{"formula": "Br2C4F6Te", "sg": "C2/c", "xc": "AM05", "remark": "doubtful: it includes the strain energy of another functional's geometry", "ΔE_f [eV/atom]": -0.7}
{"formula": "MoPt2Se3Te3", "sg": "P3m1", "xc": "rev-vdW-DF2", "ΔE_f [eV/atom]": -0.3}